Q: What does r2SCAN meta-GGA give for a (101)-oriented surface of CuS3SmSr (space group Pnma, #62) (top layer Cu, then half a plane of S and S) (remark: 4f levels left out)?
A: The filled surface-state level above Ev is 0.89 eV and the directionally averaged tensile surface stress is 0.3 N/m.

Task: estimate the r2SCAN with HSE06 band edges result for Cr on Cu's site in Cu3PSe4 (space group I-42m) (site 4d at 0 0.5 0.25, in the growth that favours it most).
Answer: E_form (EF at midgap) 1.88 eV

Q: What does r2SCAN with HSE06 band edges give for Mg on the Er site in Er3NdS6 (space group P21/m, #11) (site 2e at 0.16 0.25 0.59) (remark: further charges may be stable; 4f levels left out)?
A: The charge-state transition level (1+/1−) referenced to the VBM is 0.15 eV and the charge-state transition level (1+/1−) under the CBM is 1.65 eV.

Q: What does HSE06 hybrid DFT give for ClCuTe2 (space group P21/c, #14)?
A: The calculated bandgap in the monolayer limit is 1.87 eV.

Q: What does r2SCAN meta-GGA give for the (010) surface of LuNiGa4 (space group Cmcm) (ending in half a plane of Ga over Ga)?
A: The displacement of surface gallium atoms away from the middle of the slab is -0.16 Å.

Q: What does r2SCAN on a learned potential's paths give for B diffusion via vacancies in B2Co2Nd (space group I4/mmm, #139) (path: the easiest that leads in all three directions)?
A: The 3D migration barrier is 4.53 eV.

Task: estimate the r2SCAN meta-GGA result for a (001)-oriented surface of CoGa5U (space group P4/mmm, #123) (top layer 2 Ga, then Co).
Answer: electron work function 4.05 eV

Task: estimate the r2SCAN meta-GGA result for a (001)-oriented surface of O14PW4 (space group P212121, #19) (top layer O, then WO, O, O and W).
Answer: electron work function 6.30 eV